Calculated properties

Calculations on MgHf3Mn2 (space group P4/mmm) with r²SCAN yield a unscreened plasma energy of free electrons of 2.20 eV, a least unscreened plasma energy over polarisations of 2.03 eV, a lowest plasmon of 15.83 eV, a sunlight absorbed by an opaque piece of 45 %, a daylight through a 10 nm film of 18 % and a width of hyperbolic range of 0.00 eV.

Calculations on SrPtAs (space group P-6m2) with r²SCAN yield a unscreened plasma energy of free electrons of 4.88 eV, a least unscreened plasma energy over polarisations of 2.09 eV, a lowest plasmon of 1.07 eV, an interband onset of 1.06 eV, a width of clear window above plasmon of 0.00 eV and a plasmonic quality −ε1/ε2 at 633 nm of 0.92.

Calculations on IrIn5 (space group I4/mcm) with r²SCAN yield a unscreened plasma energy of free electrons of 3.43 eV, a least unscreened plasma energy over polarisations of 3.14 eV, a lowest plasmon of 12.65 eV, a sunlight absorbed by an opaque piece of 41 %, a daylight through a 10 nm film of 12 % and a width of hyperbolic range of 0.00 eV.

With r²SCAN, we obtain for CaCuSn (space group P-6m2) a unscreened plasma energy of free electrons of 4.95 eV, a least unscreened plasma energy over polarisations of 3.58 eV, a lowest plasmon of 2.03 eV, a width of clear window above plasmon of 0.03 eV, a sunlight absorbed by an opaque piece of 43 % and a daylight through a 10 nm film of 21 %.

With r²SCAN, we obtain for AgIn (space group P2_1/m) a unscreened plasma energy of free electrons of 7.54 eV, a least unscreened plasma energy over polarisations of 6.68 eV, a lowest plasmon of 10.07 eV, a plasmonic quality −ε1/ε2 at 633 nm of 1.1, a sunlight absorbed by an opaque piece of 19 % and a daylight through a 10 nm film of 17 %.

Calculations on Ca2RhGa (space group P21/m) with r²SCAN yield a unscreened plasma energy of free electrons of 3.55 eV, a least unscreened plasma energy over polarisations of 2.04 eV, a lowest plasmon of 7.66 eV, a plasmonic quality −ε1/ε2 at 633 nm of 0.18, a sunlight absorbed by an opaque piece of 43 % and a daylight through a 10 nm film of 33 %.

Calculations on Hf3Ga (space group Pm-3m) with r²SCAN yield a unscreened plasma energy of free electrons of 3.94 eV, a lowest plasmon of 17.47 eV, a plasmonic quality −ε1/ε2 at 633 nm of 0.06, a sunlight absorbed by an opaque piece of 38 %, a daylight through a 10 nm film of 19 % and a mean interband ε2 from 800 to 2500 nm of 49.

With r²SCAN, we obtain for ScZr2TiO (space group P4/mmm) a unscreened plasma energy of free electrons of 2.91 eV, a least unscreened plasma energy over polarisations of 2.53 eV, a lowest plasmon of 8.70 eV, a plasmonic quality −ε1/ε2 at 633 nm of 0.08, a sunlight absorbed by an opaque piece of 41 % and a daylight through a 10 nm film of 24 %.

Calculations on Ti2S (space group Pnma) with r²SCAN yield a unscreened plasma energy of free electrons of 2.76 eV, a least unscreened plasma energy over polarisations of 2.48 eV, a lowest plasmon of 20.94 eV, a plasmonic quality −ε1/ε2 at 633 nm of 0.10, a sunlight absorbed by an opaque piece of 40 % and a daylight through a 10 nm film of 21 %.

Calculations on DyNiGe2 (space group Immm) with r²SCAN yield a unscreened plasma energy of free electrons of 3.98 eV, a least unscreened plasma energy over polarisations of 2.89 eV, a lowest plasmon of 16.60 eV, a sunlight absorbed by an opaque piece of 46 %, a daylight through a 10 nm film of 24 % and a width of hyperbolic range of 0.00 eV.

With r²SCAN, we obtain for Zr4InC2 (space group R-3m) a unscreened plasma energy of free electrons of 3.54 eV, a least unscreened plasma energy over polarisations of 1.84 eV, a lowest plasmon of 15.89 eV, a sunlight absorbed by an opaque piece of 49 %, a daylight through a 10 nm film of 30 % and a width of hyperbolic range of 0.00 eV.

Calculations on PdCuAl2 (space group P4/mmm) with r²SCAN yield a unscreened plasma energy of free electrons of 6.77 eV, a least unscreened plasma energy over polarisations of 6.15 eV, a lowest plasmon of 17.50 eV, a plasmonic quality −ε1/ε2 at 633 nm of 0.09, a sunlight absorbed by an opaque piece of 35 % and a daylight through a 10 nm film of 20 %.